Q: What does scalar-relativistic PBE0 give for an isolated pair of neutral Y and Tl atoms (lowest electronic state found, relative to the separate atoms) (remark: not checked against measurements; lacks spin-orbit coupling, which matters here)?
A: The interaction energy at a separation of 1.8 Å is 12.43 eV, the interaction energy at a separation of 2 Å is 5.513 eV, the interaction energy at a separation of 2.2 Å is 2.042 eV, the interaction energy at a separation of 2.4 Å is 0.110 eV and the interaction energy at a separation of 2.6 Å is -0.829 eV.

Task: estimate the scalar-relativistic CCSD(T) result for an isolated pair of neutral Co and Pt atoms (lowest electronic state found, relative to the separate atoms) (remark: not checked against measurements).
Answer: interaction energy at a separation of 0.35 Å 7508.4 eV and interaction energy at a separation of 0.9 Å 247.3 eV

Task: estimate the scalar-relativistic CCSD(T) result for the isolated neutral Li–O diatomic system (zero of energy at infinitely separated atoms, lowest electronic state obtained) (remark: not checked against measurements).
Answer: interaction energy at a separation of 1.2 Å -1.152 eV and interaction energy at a separation of 1.3 Å -2.305 eV

Q: What does scalar-relativistic MP2 give for the isolated neutral Sc–Bi diatomic system (zero of energy at infinitely separated atoms, lowest electronic state obtained) (remark: not checked against measurements; lacks spin-orbit coupling, which matters here)?
A: The interaction energy at a separation of 1.1 Å is 136.4 eV, the interaction energy at a separation of 1.2 Å is 93.30 eV, the interaction energy at a separation of 1.3 Å is 64.08 eV, the interaction energy at a separation of 1.4 Å is 43.53 eV, the interaction energy at a separation of 1.5 Å is 29.06 eV and the interaction energy at a separation of 1.6 Å is 20.24 eV.

Task: estimate the scalar-relativistic Hartree-Fock result for the isolated neutral Be–F diatomic system (zero of energy at infinitely separated atoms, lowest electronic state obtained) (remark: not checked against measurements).
Answer: interaction energy at a separation of 0.25 Å 569.6 eV, interaction energy at a separation of 0.3 Å 382.6 eV, interaction energy at a separation of 0.35 Å 271.5 eV, interaction energy at a separation of 0.4 Å 202.5 eV, interaction energy at a separation of 0.45 Å 157.7 eV and interaction energy at a separation of 0.5 Å 123.9 eV

Task: estimate the scalar-relativistic CCSD(T) result for an isolated pair of neutral Li atoms (lowest electronic state found, relative to the separate atoms) (remark: not checked against measurements; less sure, as one determinant describes the pair poorly).
Answer: interaction energy at a separation of 0.7 Å 17.86 eV, interaction energy at a separation of 0.8 Å 11.73 eV, interaction energy at a separation of 0.9 Å 8.121 eV, interaction energy at a separation of 1 Å 5.898 eV, interaction energy at a separation of 1.1 Å 4.438 eV and interaction energy at a separation of 1.2 Å 3.397 eV

Q: What does scalar-relativistic MP2 give for the isolated neutral Rb–Tc diatomic system (zero of energy at infinitely separated atoms, lowest electronic state obtained) (remark: not checked against measurements)?
A: The interaction energy at a separation of 1.6 Å is 14.38 eV, the interaction energy at a separation of 1.8 Å is 6.067 eV, the interaction energy at a separation of 2 Å is 2.818 eV and the interaction energy at a separation of 2.2 Å is 1.507 eV.

Task: estimate the scalar-relativistic MP2 result for the isolated neutral Nb–Au diatomic system (zero of energy at infinitely separated atoms, lowest electronic state obtained) (remark: not checked against measurements).
Answer: interaction energy at a separation of 1.3 Å 62.72 eV, interaction energy at a separation of 1.4 Å 39.36 eV, interaction energy at a separation of 1.5 Å 24.33 eV, interaction energy at a separation of 1.6 Å 14.61 eV, interaction energy at a separation of 1.8 Å 4.240 eV and interaction energy at a separation of 2 Å -0.364 eV

Q: What does scalar-relativistic MP2 give for the isolated neutral Mn–Se diatomic system (zero of energy at infinitely separated atoms, lowest electronic state obtained) (remark: not checked against measurements)?
A: The interaction energy at a separation of 0.4 Å is 2715.3 eV, the interaction energy at a separation of 0.45 Å is 1891.4 eV, the interaction energy at a separation of 0.5 Å is 1362.0 eV, the interaction energy at a separation of 0.6 Å is 769.0 eV, the interaction energy at a separation of 0.7 Å is 461.5 eV and the interaction energy at a separation of 0.8 Å is 281.2 eV.

Q: What does scalar-relativistic Hartree-Fock give for the isolated neutral H–Ni diatomic system (zero of energy at infinitely separated atoms, lowest electronic state obtained) (remark: not checked against measurements)?
A: The interaction energy at a separation of 1.2 Å is 0.625 eV.

Task: estimate the scalar-relativistic MP2 result for the isolated neutral Si–Sb diatomic system (zero of energy at infinitely separated atoms, lowest electronic state obtained) (remark: not checked against measurements).
Answer: interaction energy at a separation of 0.25 Å 7654.7 eV, interaction energy at a separation of 0.3 Å 5105.9 eV, interaction energy at a separation of 0.35 Å 3544.8 eV, interaction energy at a separation of 0.45 Å 1803.7 eV, interaction energy at a separation of 0.5 Å 1335.9 eV and interaction energy at a separation of 0.6 Å 788.7 eV

Task: estimate the scalar-relativistic r2SCAN result for the isolated neutral Br–Pt diatomic system (zero of energy at infinitely separated atoms, lowest electronic state obtained) (remark: not checked against measurements; lacks spin-orbit coupling, which matters here).
Answer: interaction energy at a separation of 1.1 Å 135.7 eV, interaction energy at a separation of 1.2 Å 83.84 eV, interaction energy at a separation of 1.3 Å 51.52 eV, interaction energy at a separation of 1.4 Å 31.03 eV, interaction energy at a separation of 1.5 Å 17.90 eV and interaction energy at a separation of 1.6 Å 9.468 eV

Task: estimate the scalar-relativistic r2SCAN result for the isolated neutral C–Ga diatomic system (zero of energy at infinitely separated atoms, lowest electronic state obtained) (remark: not checked against measurements).
Answer: interaction energy at a separation of 0.9 Å 45.91 eV, interaction energy at a separation of 1 Å 28.63 eV, interaction energy at a separation of 1.1 Å 17.16 eV, interaction energy at a separation of 1.2 Å 9.604 eV, interaction energy at a separation of 1.3 Å 4.705 eV and interaction energy at a separation of 1.4 Å 1.609 eV

Task: estimate the scalar-relativistic MP2 result for an isolated pair of neutral Se and I atoms (lowest electronic state found, relative to the separate atoms) (remark: not checked against measurements).
Answer: interaction energy at a separation of 1.4 Å 42.60 eV, interaction energy at a separation of 1.5 Å 27.70 eV, interaction energy at a separation of 1.6 Å 17.40 eV, interaction energy at a separation of 1.8 Å 5.567 eV, interaction energy at a separation of 2 Å 0.359 eV and interaction energy at a separation of 2.2 Å -1.642 eV

Q: What does scalar-relativistic ωB97M-V give for a pair of neutral Sb atoms in vacuum (zero of energy at infinitely separated atoms, lowest electronic state obtained) (remark: not checked against measurements)?
A: The interaction energy at a separation of 0.35 Å is 9516.4 eV, the interaction energy at a separation of 0.4 Å is 6653.1 eV, the interaction energy at a separation of 0.45 Å is 4835.8 eV, the interaction energy at a separation of 0.5 Å is 3589.6 eV, the interaction energy at a separation of 0.6 Å is 2036.5 eV and the interaction energy at a separation of 0.7 Å is 1194.3 eV.

Q: What does scalar-relativistic r2SCAN give for a pair of neutral Mn atoms in vacuum (zero of energy at infinitely separated atoms, lowest electronic state obtained) (remark: not checked against measurements)?
A: The interaction energy at a separation of 0.2 Å is 11456.8 eV, the interaction energy at a separation of 0.25 Å is 6953.6 eV, the interaction energy at a separation of 0.3 Å is 4449.3 eV, the interaction energy at a separation of 0.35 Å is 3002.1 eV, the interaction energy at a separation of 0.4 Å is 2122.0 eV and the interaction energy at a separation of 0.45 Å is 1536.8 eV.